## diamond cubic Si (space group No. 227), complex formed by a native Si interstitial and substitutional Au, charge -1, C3v symmetry
r2SCAN results
Si-Au bond distance at the defect in the 64-site cell with one k-point: 2.333 Å
total spin magnetic moment: 0 μ_B